{"compound": "hexagonal La2O3", "system": "Si-on-La substitution (Si_{La}), charge +1, nearly C3v symmetry, local vibrational mode: the highest of 3, 2-fold degenerate", "method": "PBEsol at r²SCAN's lattice", "remark": "its lab check passed, but had no case like this", "harmonic wavenumber [1/cm]": 841}
{"compound": "clean surface of Al2O3 in the amorphous phase", "system": "Si atom (in ClH2Si; bonded to 2 H and Cl, and to O of the surface) of reacted SiH2Cl2 (split into ClH2Si (on O) and Cl (on Al)), areal coverage of 0.90 per square nanometer", "method": "PBEsol ΔSCF on r²SCAN+rVV10 geometries", "remark": "not checked against measurements; one small patch, and a learned potential made the glass; other products may be lower", "Si 2p3/2 core-level shift relative to Si bonded to 2 H and 2 Cl in gas-phase SiH2Cl2 [eV]": -0.74}
{"compound": "the aqueous conversion of [Ga(C5H10NO2S)(H2O)4]²⁺ (octahedral, singlet, ligand bound by 1 amine N and 1 carboxyl O) to [Ga(C5H11NO2S)(OH)(H2O)4]²⁺ (octahedral, singlet, ligand bound by 1 carboxyl O, protonated at amine N)", "system": "balanced by liquid water; ligand, in any protonation state: L-methioninate", "method": "PBE0-D3(BJ)/SMD//B3LYP-D4 with no outer waters", "remark": "not checked against measurements", "standard Gibbs energy change at 25 °C [kJ mol⁻¹]": 12.9}
{"compound": "amorphous oxide of In and Ga in the atomic ratio 3:1", "system": "O atom (bonded to 2 In and 1 Ga; 3.56 Å from the defect) at interstitial H (charge -1; as H on metal; nearest metals Ga at 1.6 Å, In at 2.4 Å, In at 3.1 Å, In at 3.3 Å and Ga at 3.6 Å)", "method": "LAK on r²SCAN geometries", "remark": "such values missed their lab check; a learned potential made the glass; usually not the lowest form at this charge; includes a lasting rearrangement of the glass", "¹⁷O QCC (C_Q) [MHz]": 5.15}
{"compound": "(OH + H)/Ge(100)-(2×1) with one pair on every dimer and all pairs oriented alike along the row", "system": "band of the umbrella of CH3 bonded to Si (3 modes per cell) at the reacting site after the step O-H* + SiMe3(NMe2) → O-SiMe3* + HNMe2, 1.3 nm² per periodic cell", "method": "r²SCAN+rVV10", "remark": "not checked against measurements; the product may have lower forms", "per-cell infrared absorption intensity for light polarized normal to the surface [km/mol]": 20}
{"compound": "gaseous LaCl2(NMe2)", "system": "name: dichloro(dimethylamido)lanthanum", "method": "binary-encounter-Bethe (BEB) theory on G0W0 levels//ωB97X-D3(BJ)", "remark": "not checked against measurements", "total electron ionization (EI) cross-section maximum [Å²]": 21.5, "E(σ_max) for electron-impact ionization [eV]": 68}
{"compound": "Zn at the Σ3 (112) symmetric tilt boundary with a [1-10] tilt axis in fcc iridium", "system": "occupying Ir lattice sites, 5.52 solutes per nm²", "method": "PBEsol + Landauer transport", "remark": "the same calculation in r2SCAN missed its lab check on pure metals' clean boundaries; may not be converged", "segregation-induced change in GB specific resistance [fΩ m²]": 0.413, "RA product [fΩ m²]": 0.976, "average probability of electron reflection [%]": 66.3, "ballistic Landauer conductance per unit area [×10¹⁵ S/m²]": 0.6791}
{"compound": "amorphous oxide of In and Zn in the atomic ratio 1:1", "system": "O atom (bonded to 3 In and 1 Zn; 3.89 Å from the defect) at an O vacancy holding one H (charge +1; as H on metal; the missing O was bonded to 1 In and 3 Zn; nearest metals Zn at 2.0 Å, In at 2.2 Å, Zn at 2.3 Å, In at 3.0 Å and Zn at 3.1 Å)", "method": "r²SCAN", "remark": "not checked against measurements; a learned potential made the glass; includes a lasting rearrangement of the glass; without the cell's charged background, about 0.2 eV higher per unit of positive charge; with the core hole its sign may differ", "O 1s binding energy shift without final-state effects, relative to the O average in the defect-free film [eV]": 0.13, "initial-state O 1s core-level binding energy shift relative to the same atom in the defect-free structure [eV]": 0.09}
{"compound": "zircon-type HfSiO4", "system": "Al-on-Si substitution adjacent to an Al-on-Si substitution (Al_{Si}–Al_{Si}), charge 0, atom: Al with 4 O at 1.70 to 1.86 Å, part of the defect", "method": "PBEsol ΔSCF on r²SCAN geometries", "remark": "such values missed their lab check, which had only other elements", "Al 2p BE shift referenced to the aluminum-on-silicon defect with charge -1 [eV]": 0.98}
{"compound": "HfC", "space_group": "#225", "system": "Os diffusing by the vacancy mechanism, Hf-site substitutional–vacancy pair, vacancy also on the Hf site", "method": "optB86b-vdW on r²SCAN geometries", "remark": "not checked against measurements; a lower path may be missing; activation energies built on it missed their lab check", "barrier to long-range 3D migration [eV]": 5.19, "peak energy of the highest impurity–vacancy exchange step, measured from the most strongly bound impurity–vacancy pair [eV]": 5.12}
{"compound": "gaseous ReOF5", "system": "name: pentafluorooxorhenium", "method": "binary-encounter-Bethe (BEB) theory on G0W0 levels//ωB97X-D3(BJ)", "remark": "not checked against measurements", "200 eV total electron ionisation (EI) cross-section [Å²]": 10.3, "500 eV total electron ionisation (EI) cross-section [Å²]": 6.88, "1000 eV total electron ionisation (EI) cross-section [Å²]": 4.40}
{"compound": "the reaction Al(CH3)3F* → Al(CH3)2F* + CH3* on Al/Ru-terminated RuAl(110)", "method": "rev-vdW-DF2", "remark": "this method missed its lab check; a bond is so stretched that an adsorbate may be little more than its pieces", "activation energy from the adsorbed reactant [eV]": 0.08}
{"compound": "initially bare TiN(100), after adding 8.4 Cl per nm²", "system": "one impact of a neutral 25 eV Ar atom, incidence 0° from the normal, target 0.1 Å from the outermost atom, Cl, straight path 0.10 Å from Cl elevated 2.2 Å above the top and 0.10 Å from Ti at the top, T_slab = 0 K", "method": "r²SCAN molecular dynamics", "remark": "not checked against measurements; one trajectory, not a mean", "substrate broken-bond count (final state)": 0.00}
{"compound": "distorted form of the adsorbate-free c-TaN(100) surface", "system": "surface N atom (bonded to 2 Ta, and to Si of the adsorbate; 1.2 Å above the adsorbate-free surface's top heavy atom) beside reacted SiCl2 (split into ClSi (on N and Ta) and Cl (on Ta)), areal coverage of 0.65 per square nanometer", "method": "r²SCAN ΔSCF on r²SCAN+rVV10 geometries", "remark": "its lab check passed, but had no case like this; the thin slab distorts; the surface is metastable, as it has a lower form; includes a rearrangement of the slab; the slab is probably too thin, so it may be 0.4 eV off; other products may be lower", "E_B(N 1s) (E_F = 0, calibrated to one experimental line) [eV]": 396.19, "nitrogen 1s core-electron binding energy shift (ΔCEBE) from the same level in the substrate [eV]": -2.23, "initial-state component of the N 1s binding energy shift with respect to the substrate line [eV]": -2.43, "final-state term of ΔE_B(N 1s) relative to the substrate peak [eV]": 0.20}
{"compound": "shorted Hf0.5Zr0.5O2 FeCAP (Pca21 phase, (001) orientation) with CoAl(110) on both sides", "system": "8 cation planes thick, ordered alloy, CsCl-type CoAl strained to fit the film, abrupt single-domain model, polarization counted from cubic fluorite, polarized from bottom to top, with one O vacancy in the outermost layer at the bottom interface, one per 79 Å², neutral cell", "method": "LDA on r²SCAN+rVV10 geometries", "remark": "not checked against measurements; the electrode is strained by up to 6.9%", "vacancy formation energy E_f (O2 reference at 0 K, no correction) [eV]": 4.28}
{"compound": "rutile TiO2", "space_group": "#136", "system": "Ru-on-Ti substitution (Ru_{Ti}), charge -1, spin 1/2, about D2h symmetry, nucleus: Ti with 6 O at 1.94 to 2.01 Å, 3.57 Å from the atom with the most spin, mean of 4 alike", "method": "r²SCAN on HSE06 geometries", "spin-up minus spin-down electron count in the atom's Voronoi cell [electrons]": 0.009}